Computed values

| Compound | Case | Theory | Remark | Ionization potential [eV] |
|---|---|---|---|---|
| PbAt<sub>2</sub> | 2D sheet, parallel bilayer, At-on-Pb stacking | TASK | - | 6.10 |
| Sb<sub>2</sub>S<sub>2</sub>Te | 2D sheet, two monolayers stacked with a 180° twist, sulfur above sulfur | HSE12s | - | 6.12 |
| Mg<sub>2</sub>Ga<sub>2</sub>S<sub>5</sub> | 2D sheet, parallel bilayer, S-on-Ga stacking | rVV10 | - | 5.70 |
| Po<sub>2</sub>Bi<sub>2</sub>S | 2D sheet, parallel bilayer, Po-on-S stacking | r2SCAN+D4 | - | 4.96 |
| silicon phosphide | 2D sheet | HSEsol | - | 6.47 |
| silicon disulfide | 2D sheet, bilayer, parallel stacking, S over S | MS1 | - | 6.70 |
| Ca<sub>2</sub>In<sub>2</sub>S<sub>5</sub> | 2D sheet | DFT (LDA) | - | 5.76 |
| germanium phosphide | 2D sheet, parallel bilayer, P-on-Ge stacking | HSE06+D3 | - | 5.66 |
| GeSb<sub>2</sub>Se<sub>4</sub> | 2D sheet | rev-vdW-DF2 | doubtful | 5.81 |
| SrH<sub>2</sub>S<sub>2</sub> | 2D sheet, parallel bilayer, H-on-Sr stacking | PBEsol+D3(BJ) | - | 5.21 |
| NbS2H | sheet, two layers, parallel, S over H | HSE03 | - | 6.68 |
| Te<sub>2</sub>Se | 2D sheet, parallel bilayer, Te-on-Se stacking | DFT (LDA) | doubtful | 5.68 |
| boron monoselenide | 2D sheet, double layer, 180° relative rotation, Se facing a hollow of the other layer | rVV10 | - | 5.51 |
| MgSnSi<sub>2</sub>O<sub>6</sub> | 2D sheet, parallel bilayer, Sn-on-Si stacking | HSE06+D3 | doubtful | 4.22 |
| In2SeS | sheet, two layers, turned 180°, S over Se | r2SCAN+D3(BJ) | doubtful | 6.04 |
| lutetium oxybromide | 2D sheet, parallel bilayer, Br-on-Lu stacking | rVV10 | - | 7.15 |